DFT results

| formula | symmetry | theory | remark | maximum zone-center phonon frequency (no LO-TO splitting) [cm⁻¹] |
|---|---|---|---|---|
| PbSnS2 | #166 | PBE | without LO-TO splitting | 221 |